First-principles data

Calculations on an inhibitor layer of butanethiol (bound by BuSH + F* → C4H9S* + HF) on amorphous HfO2 with 6.7 F per nm² (1.19 nm² cell) with r2SCAN+rVV10 (remark: this method missed its lab check on layers' densities and losses; one patch of a glass that a learned potential made; sensitive to the site; the full layer is unfavourable at 200 °C and 100 Pa; the slab has a lower form; this layer may not form) yield a saturation coverage (until sites run out or further molecules gain over 0.8 eV less than the first) of 4.2 molecules per nm².

Calculations on the etch step (*Si)2(*SiF)SiF + H2O(g) → (*Si)2(*SiF)Si(OH) + HF(g) (H2O replacing F) on Si(100)-(2×1), with one F on each dimer atom (1.18 nm² cell) with HSE06-D3(BJ)//r2SCAN+rVV10 with a ωB97M-V cluster correction (remark: not checked against measurements) yield an adsorption energy before reaction (negative if bound) of -0.55 eV, a reaction energy (from the separated reactants to the separated products) of 0.28 eV, a reaction energy (from the separated reactants to the adsorbed products, before desorption) of -0.19 eV and a desorption energy of the gaseous product of 0.47 eV.

With LAK on r2SCAN geometries, we obtain for an H atom (neighbours Ga at 1.60 Å (which has 3 O), Zn at 1.77 Å (3 O); nearest O at 2.64 and 2.73 Å) at interstitial H (charge -1; as H on metal; nearest metals Ga at 1.6 Å, Zn at 1.8 Å, Zn at 2.9 Å, Zn at 3.2 Å and Zn at 3.3 Å) in InGaZnO4 in the amorphous state (remark: such values missed their lab check, which had only other elements; a learned potential made the glass; the structure isn't a minimum in HSE06; usually not the lowest form at this charge) a quadrupole coupling C_Q of ²H of 0.080 MHz and a field-gradient asymmetry η of 0.27.

With B2GP-PLYP-D3(BJ)//ωB97X-D3(BJ), we obtain for the gas-phase dissociative ionization e⁻ + NbF3Cl2 → NbF2Cl2⁺ + F + 2 e⁻ (remark: not checked against measurements) a thermochemical threshold energy at 0 K of 12.84 eV.

With r2SCAN+rVV10, we obtain for the etch step (*N)SnF3 + HF(g) → *NH + SnF4(g) (HF breaking the last Sn-N back bond; once the site has reacted with 2 HF; Sn in place of the reacting Si atom; the site also has a dative bond to *NH; the site also has a dative bond to *NH2) on β-Si3N4(0001) with a mixed termination of 6.0 NH2 nm⁻² and 6.0 NH nm⁻² (in-plane cell area of 1.50 nm²) a highest occupied level of the slab (before the step, relative to vacuum) of -5.31 eV, a lowest unoccupied level of the slab (before the step, relative to vacuum) of -1.22 eV, a highest occupied level of the slab (after the step, with any gaseous product gone, relative to vacuum) of -4.52 eV and a lowest unoccupied level of the slab (after the step, with any gaseous product gone, relative to vacuum) of -0.64 eV.

Calculations on a surface Y atom (bonded to 5 O, and to O of the adsorbate; 1.0 Å below the adsorbate-free surface's top heavy atom; one of 3 alike) beside reacted acetic acid (split into C2H3O2 (on Y) and H (on O)) on bare (111) slab of bixbyite-phase Y2O3 (at a coverage of 0.52/nm²) with PBEsol ΔSCF on r2SCAN+rVV10 geometries (remark: its lab check passed, but had no case like this; its calibration, in a metal, may not carry over; other products may be lower; less sure for a transition metal in a compound) yield a core-level Y 3d5/2 binding energy (from the vacuum level of the adsorbate-free surface, calibrated to one measured line) of 160.94 eV.

Calculations on the N interstitial (N_i) in 4H-SiC (4H polytype, charge +1, C1 but nearly Cs symmetry, local vibrational mode: the 3rd highest of 3, in a phonon gap) with r²SCAN (remark: its lab check passed, but had no case like this) yield a harmonic wavenumber of 646 cm-1.

With r²SCAN, we obtain for an O atom (bonded to 3 In; 2.83 Å from the defect) (the lower in coupling of 2 such) at interstitial H (charge +1; as a hydroxyl; nearest metals In at 2.7 Å, In at 2.8 Å, In at 3.1 Å, In at 3.2 Å and In at 3.2 Å) in In2O3 in the amorphous state (remark: such values missed their lab check; a learned potential made the glass; includes a lasting rearrangement of the glass; the sign means little, as η is near 1) a quadrupole coupling C_Q of ¹⁷O of 5.34 MHz and a field-gradient asymmetry η of 0.91.